crystal; space group; case; method; remark; static permittivity; lab value
alpha-boron; R-3m; -2.4% equibiaxial strain in (0001); DFT (PBEsol); doubtful; 9.7; unstrained B (β-rhombohedral, R-3m): static permittivity = 10.6 (DC)
cubic magnesium selenide; F-43m; lattice fixed to that of MgPo; SOGGA11; -; 11.8; -
K2CdSnS4; I-4; at 0.5 GPa; DFT (PBEsol); -; 11.8; -
MgAu2GeS2Se2; C2; -; DFT (r2SCAN); -; 7.6; -
cubic AgAlC4N4; P-43m; -; DFT (PBEsol); -; 3.1; -
Ca2SiGeO6; Fm-3m; -; DFT (r2SCAN); -; 24.5; -
wurtzite BP; P63mc; -1.2% uniaxial strain along [0001]; DFT (r2SCAN); -; 8.8; unstrained BP (zincblende, F-43m): static permittivity = 11 (300 K)
rhombohedral LaScIn2O6; R-3; -; DFT (PBEsol); -; 16.3; -
tetragonal LaPbO2Br; I4mm; -; DFT (r2SCAN); -; 17.1; -
rhombohedral Mg2AlGa3O8; R-3m; strained +1.5% in shear between [11-20] and [1-100]; DFT (r2SCAN); -; 9.2; -
rhombohedral BSiPN4; R3; +3% equibiaxial strain in (10-10); r2SCAN+D4; -; 6.5; -
CsRbCd2P2; P4mm; -; DFT (PBEsol); doubtful; 16.6; -